At the HISS level, the (001) surface plane of NbZnGa (P4/nmm) (13.6 Å film) (remark: doubtful: it includes the strain energy of another functional's geometry) shows a surface energy γ of 2.3 J m-2.
At the GW (G0W0 from r2SCAN) level, a two-dimensional crystal of InSbSeTe2 (R-3m) (1 layer) shows a calculated electronic band gap of 1.1 eV.